Calculated properties

Crystal; Space group; System; Theory; Remark; Result
Ga2PSb (110); I-42d; 4.1-Å-thick slab; r2SCAN+D3(BJ); -; ionization energy 5.36 eV
AlW4Ta5 (101); P4/mmm; 9.6-Å-thick slab; GAM; doubtful: it includes the strain energy of another functional's geometry; specific surface energy 4.09 J m-2
Rh4Mg8Ca; C2/m; -; DFT-r2SCAN; -; "a-axis length 10.79 Å; lattice parameter b 9.115 Å; lattice parameter c 5.774 Å"
Mo5WTa6 (001); Immm; 20.3-Å-thick slab; DFT-r2SCAN; -; calculated E_gap 0.00 eV
Zr3Ge3N8; Imm2; neutral Li interstitial, 28-atom cell, from the pure elements; rMS-RPBEl; doubtful: it includes the strain energy of another functional's geometry; defect formation enthalpy ΔH_f -0.47 eV
Cu2Co; P2/m; -; DFT-r2SCAN; -; "a-axis length 4.458 Å; lattice parameter b 2.446 Å; lattice parameter c 6.218 Å; density 9.120 g/cm^3; nearest-neighbor distance averaged over all atoms 2.416 Å; lattice angle β of the conventional cell 92.50 °"
TaNb2MoS8; Pmm2; neutral S vacancy (site 3 of 4), 24-atom cell; r2SCAN+D3(BJ); -; "average outward displacement of the defect's nearest neighbors 0.123 Å; largest displacement of a host atom 0.365 Å"
Al4CoIr5 (110); P4/mmm; 4.2-Å-thick slab; DFT-r2SCAN; -; magnetic moment per atom 0.33 Bohr magnetons per atom